Calculated properties

Calculations on Hg substituting for Al in Nb2AlC MAX phase (space group P63/mmc) (1 in 8) with mBEEF yield a density of states within about 0.4 eV of the Fermi level of 0.379 states/eV per atom.
Calculations on Mn-site Mo (Mo$_\text{Mn}$) in CsCl-type PdMn (substitution level 1/16) with AM05 (remark: not the ground state; doubtful) yield a density of states within about 0.4 eV of the Fermi level of 0.656 states/eV per atom, a spin polarisation near the Fermi level of -35.01 %, a net spin moment of the cell of 64.4 μB and a largest spin moment on one atom of 3.925 μB.